When Mg12Zn2In3Ga (space group P-6) is calculated with vdW-DF-C09 (remark: doubtful: it includes the strain energy of another functional's geometry), the ΔE$_{mix}$ vs. P-62m Mg$_6$ZnGa$_2$ and P-62m Mg$_6$ZnIn$_2$ is 0.024 meV per atom.